Computed values

CuMgBeAlS4 (space group Pc), Ni on Cu's site
functional: the study of a defect (r2SCAN, against HSE06's band edges)
defect's formation energy in mid-gap, under the growth that favours it: 0.51 eV

LiAl2AsS2 (space group I-4m2), P on S's site
functional: the study of a defect (r2SCAN+rVV10, against HSE06's band edges)
defect's formation energy in mid-gap, under the growth that favours it: 1.27 eV

cadmium telluride (CdTe) (space group Pnnm, No. 58), Sb<sub>Te</sub> center
functional: the study of a defect (r2SCAN+rVV10, against HSE06's band edges, with one trapped carrier's self-interaction removed)
defect's formation energy in mid-gap, under the growth that favours it: 0.58 eV

AgGaTe<sub>3</sub>Zn (space group C222<sub>1</sub>, No. 20), H<sub>i</sub> center
functional: the study of a defect (r2SCAN+rVV10, against HSE06's band edges)
defect's formation energy in mid-gap, under the growth that favours it: 1.93 eV

CdCs<sub>2</sub>Mg<sub>2</sub>S<sub>4</sub> (space group Ibam, No. 72), Ag<sub>Cd</sub> center
functional: the study of a defect (r2SCAN+rVV10, against HSE06's band edges, with one trapped carrier's self-interaction removed)
defect's formation energy in mid-gap, under the growth that favours it: 0.25 eV

Cs<sub>2</sub>Se<sub>2</sub> (space group Pbam, No. 55), H<sub>i</sub> center
functional: the study of a defect (r2SCAN+rVV10, against HSE06's band edges)
defect's formation energy in mid-gap, under the growth that favours it: 0.77 eV
formation energy of interstitial H⁺ at the valence-band top: 0.84 eV

LT-GePtTi, H<sub>i</sub> center
functional: the study of a defect (r2SCAN, against HSE06's band edges)
defect's formation energy in mid-gap, under the growth that favours it: 1.89 eV
formation energy of interstitial H⁺ at the valence-band top: 1.08 eV

GeTe (space group Pnma), interstitial H
functional: the study of a defect (r2SCAN+rVV10, against HSE06's band edges)
defect's formation energy in mid-gap, under the growth that favours it: 1.22 eV

beta-calcium metasilicate (space group P-1, No. 2), N<sub>O</sub> center
functional: the study of a defect (r2SCAN, against HSE06's band edges)
defect's formation energy in mid-gap, under the growth that favours it: 1.69 eV

AlLi<sub>3</sub>Sb<sub>2</sub> (space group Cmce, No. 64), H<sub>i</sub> center
functional: the study of a defect (r2SCAN+rVV10, against HSE06's band edges)
defect's formation energy in mid-gap, under the growth that favours it: 1.63 eV

Cu<sub>5</sub>LiNb<sub>2</sub>S<sub>8</sub> (space group I-4m2, No. 119), Zr<sub>Nb</sub> center
functional: the study of a defect (r2SCAN, against HSE06's band edges)
defect's formation energy in mid-gap, under the growth that favours it: 1.56 eV

Se8S (space group C2), interstitial H
functional: the study of a defect (r2SCAN+rVV10, against HSE06's band edges)
defect's formation energy in mid-gap, under the growth that favours it: 1.27 eV

Ba<sub>4</sub>HfO<sub>12</sub>Pt<sub>2</sub>Ti (space group R3m, No. 160), K<sub>Ba</sub> center
functional: the study of a defect (r2SCAN+rVV10, against HSE06's band edges, with one trapped carrier's self-interaction removed)
defect's formation energy in mid-gap, under the growth that favours it: -0.62 eV

BaC<sub>3</sub>Sr (space group Cm, No. 8), N<sub>C</sub> center
functional: the study of a defect (r2SCAN+rVV10, against HSE06's band edges)
defect's formation energy in mid-gap, under the growth that favours it: -0.12 eV

α-thorium silicate, N<sub>O</sub> center
functional: the study of a defect (r2SCAN, against HSE06's band edges)
defect's formation energy in mid-gap, under the growth that favours it: 1.64 eV

B<sub>25</sub>C<sub>6</sub>N<sub>25</sub> (space group P1, No. 1), O<sub>N</sub> center
functional: the study of a defect (r2SCAN+rVV10, against HSE06's band edges)
defect's formation energy in mid-gap, under the growth that favours it: 1.17 eV